Simulation summary

Q: What does r²SCAN ΔSCF on r²SCAN+rVV10 geometries give for an I atom (bonded to Si, and to Mg of the surface; one of 2 alike) of intact adsorbed SiH2I2 on bare, unpassivated (100) MgO (θ = 0.71 nm⁻²) (remark: its lab check passed, but had no case like this)?
A: The core-level I 3d5/2 binding energy (from the vacuum level of the adsorbate-free surface, calibrated to one measured line) is 623.88 eV.

Q: What does PBEsol ΔSCF on r²SCAN+rVV10 geometries give for an I atom (bonded to Ti of the surface) of the adsorbed product of the step SiH2I2 → SiH2I* + I* on bare, unpassivated (100) TiN (θ = 0.86 nm⁻²) (remark: its lab check passed, but had no case like this; the program warned about the relaxation's electronic state; the product may have lower forms)?
A: The core-level I 3d5/2 binding energy (from the Fermi level, calibrated to one measured line) is 618.99 eV.

Q: What does r²SCAN ΔSCF on r²SCAN+rVV10 geometries give for an I atom (bonded to Si; accepting an H bond from N) of intact adsorbed SiH2I2 on Si(100)-(2×1) with one NH2 and one H coadsorbed on each dimer in a non-alternating arrangement along the row (θ = 0.85 nm⁻²) (remark: its lab check passed, but had no case like this; at best metastable, as a reacted form is lower)?
A: The core-level I 3d5/2 binding energy (from the vacuum level of the adsorbate-free surface, calibrated to one measured line) is 623.04 eV.

Q: What does HSE06 ΔSCF on r²SCAN+rVV10 geometries give for an I atom (in H2ISi; bonded to Si, and to Ga of the surface) of reacted SiH2I2 (split into H2ISi (on Ga and N) and I (on Ga)) on bare, unpassivated (10-10) GaN (θ = 1.01 nm⁻²) (remark: its lab check passed, but had no case like this; other products may be lower)?
A: The core-level I 3d5/2 binding energy (from the vacuum level of the adsorbate-free surface, calibrated to one measured line) is 625.50 eV.

Task: estimate the PBEsol ΔSCF on r²SCAN+rVV10 geometries result for an I atom (bonded to Ti of the surface) of reacted SiH2I2 (split into FH2ISi (with F from the slab, with no bond to the surface) and I (on Ti)) on fluorinated anatase TiO2(101), with 5.2 terminal F and 5.2 bridging F per nm² (θ = 0.86 nm⁻²) (remark: its lab check passed, but had no case like this; other products may be lower).
Answer: core-level I 3d5/2 binding energy (from the vacuum level of the adsorbate-free surface, calibrated to one measured line) 625.62 eV

Task: estimate the HSE06 ΔSCF on r²SCAN+rVV10 geometries result for an I atom (in I3Ti; bonded to Ti, and to Hf of the surface) of reacted TiI4 (split into I3Ti (on Hf and O) and I (on Hf)) on clean m-HfO2(-111) (θ = 0.76 nm⁻²) (remark: its lab check passed, but had no case like this; other products may be lower).
Answer: core-level I 3d5/2 binding energy (from the vacuum level of the adsorbate-free surface, calibrated to one measured line) 624.84 eV